r2SCAN meta-GGA run on RbLiGa2S4 in I-4, +1% biaxial strain in the (100) plane finished: volume = 24.1 Å³ per atom
r2SCAN meta-GGA run on Sr2IrGe in R3m, no. 160, in the unit cell of Sr2NiGe finished: density of states within about 0.2 eV of the Fermi level = 0.781 states/eV per atom, mean Fermi velocity = 4.234 10⁵ m/s, Drude plasma energy (mean over directions) = 4.253 eV, Drude plasma energy (in the basal plane) = 4.959 eV, resistivity times mean free path, ρλ (mean over directions) = 15.92 10⁻¹⁶ Ω m², resistivity times mean free path, ρλ (in the basal plane) = 12.08 10⁻¹⁶ Ω m²
r2SCAN meta-GGA run on Ba2CaSrNb2O9 in P-3m1 finished: mean electronic relative permittivity = 4.161, long-wavelength refractive index (mean over directions) = 2.040, birefringence (extraordinary less ordinary index) = -0.089
r2SCAN meta-GGA run on ordered Ir3Si0.5Ge0.5 in I-42m, no. 121, [001] axis strained by +2.25%, remaining dimensions unchanged finished: lowest optical phonon at the zone centre (negative if imaginary) = 52.11 cm⁻¹